At the DFT (PBEsol) level, CsNaMg2P2 (P4mm) (remark: without LO-TO splitting) shows an ω_max(Γ) of 345 1/cm.
At the r2SCAN meta-GGA level, MnNiAl (P4/nmm) shows a ΔEf of -0.21 eV/atom.
According to HSE06 hybrid DFT, HfTiCo2W2 (Imm2) has a DOS near EF (about ±0.2 eV) of 0.665 states/eV per atom, a Hill shear modulus of 87.82 GPa, a Hill-averaged Young's modulus of 232.5 GPa, a Voigt-Reuss-Hill Poisson ratio ν_VRH of 0.324, an aggregate compressional wave velocity VP of 5.081 km s⁻¹ and a transverse wave speed cT in a polycrystalline solid of 2.593 km s⁻¹.
According to DFT (PBEsol), Al5Ga (C2) has a ΔEf of 0.25 eV/atom.
According to DFT (PBEsol), Fe3In (Pm-3m) has a ΔEf of 0.17 eV/atom.
According to HSE06+D3(BJ), tin sesquioxide (C2/m) (under biaxial strain of +2% in the (001) plane) (remark: without LO-TO splitting) has an ω_max(Γ) of 695 1/cm.
According to HSE06 hybrid DFT, PbSc2SnO6 (R3) has a V/N of 13.0 A^3/atom.
According to r²SCAN+D3(BJ)-ATM, calcium ferrite-type strontium scandate has a ΔEf of -3.71 eV/atom.